Simulation summary

| formula | symmetry | theory | result |
|---|---|---|---|
| Na₇Fe₃O₁₀ | C2/m | r2SCAN+U | E_f -1.58 eV/atom |
| LiMoF₄ | C222₁ | r2SCAN+U | calculated Eg 3.98 eV |
| rubidium hexafluorophosphate | Fm-3m | r2SCAN meta-GGA | magnetization M 0.00 μB per atom |
| Mg₂Ru₄SnSb | P4/mmm | r2SCAN meta-GGA | density 9.34 g cm⁻³; formation energy with respect to competing phases 39 meV atom⁻¹; atomisation energy per atom 4.48 eV/atom; D(EF) 0.85 per eV per atom |
| NaCa₂LaS₄ | I4/mmm | HSEsol | E_f -2.20 eV/atom |
| Cs₂PdS₂ | Immm | optB86b-vdW | density 5.10 g cm⁻³; formation energy with respect to competing phases -46 meV atom⁻¹ |
| NaCa₂Al₃Si₃ | P-62m | r2SCAN meta-GGA | bulk modulus 54 GPa |
| Ir₂FeGa | Fm-3m | DFT (PBE) | density 15.18 g cm⁻³; formation energy with respect to competing phases 31 meV atom⁻¹; atomisation energy per atom 5.76 eV/atom; D(EF) 0.77 per eV per atom |
| Ca2GdF7 | Immm | r2SCAN meta-GGA | atomic volume 12.7 A^3/atom |
| Ba₂ZnF₆ | I4/mmm | PBE0 | E_f -3.53 eV/atom |
| Ti₆Os₇P₅ | P-6 | r2SCAN meta-GGA | E_f -0.75 eV/atom |
| ordered Rb₀.₅Na₁.₅PtC₂ | Pm | r2SCAN+rVV10 | E_f -0.06 eV/atom |